Task: estimate the SCAN result for tetragonal GaKSiS4 [I-4, #82].
Answer: formation energy from the elements -1.03 eV per atom

Task: estimate the MACE-MPA-0 (machine-learned potential) result for tetragonal Al7LiSr2 [P-4m2, #115].
Answer: V/N 22.2 Å³ per atom